Crystal  Space group  Case  experiment  Functional  Remark  Result
trigonal In₃AlGa₂P₆  P31m  -  -  LDA  -  atomic volume 22.1 Å³ per atom
trigonal ordered AlP₀.₅Sb₀.₅  P3m1  -3% strain along [112̄0], no Poisson relaxation  -  GW (G0W0 from PBE)  -  calculated minimum direct energy gap 0.966 eV
rhombohedral TaWMoN₃  R3  (0001)-plane biaxial strain: +4.5%  -  PET-MAD-S 1.6 (machine-learned potential)  -  atomic volume 11.0 Å³ per atom
galena (PbS)  Fm-3m  +2.4% uniaxial strain along [001]  unstrained PbS (Fm-3m): hole mass 0.1 m_e  GGA-PBE  -  directional harmonic mean hole mass ⟨1/m_h*⟩⁻¹ 0.119 m_e
CrB-type zirconium monosilicide  -  (010)-plane biaxial strain: -1.5%  -  GGA-PBE  -  longest Zr bond length in the first coordination shell 2.919 Å; out-of-plane strain ε_⊥ for the (010) orientation 0.615 %
hexagonal Pt₂Ge  P6₃/mmc  -  -  GGA-PBEsol  doubtful: it relaxed to a cell whose proportions differ from the given one's by over 8%  formation enthalpy -0.24 eV/atom
triclinic B₄N₂AsP  P1  uniaxially strained by -1% along [001]  -  GFN1-xTB (tight binding)  -  atomic volume 10.2 Å³ per atom
tetragonal SnCd₂Se₃  I4/mmm  -  -  GGA-PBE  -  electronic DOS in a window of about ±0.2 eV centered on the Fermi energy 0.192 states/eV per atom
tetragonal Sr₂MnSbO₆  I4/mmm  -  -  PBE+U  -  formation enthalpy -2.57 eV/atom
tetragonal ordered Mg₀.₅Cd₀.₅Te  P4̄m2  uniaxially strained by +2.4% along [001]  -  GGA-PBEsol  -  strain energy E_s 1.281 meV/atom; uniaxial stress (tension positive) 0.548 GPa
ZrV  Cmmm  -  -  GGA-PBEsol  -  atomic volume 17.3 Å³ per atom
rhombohedral Ni₃Cu₃Si₂  R3̄m  -  -  PET-OMat-S (machine-learned potential)  -  frequency of the lowest Γ-point optical mode (negative values denote imaginary frequencies) 50.56 1/cm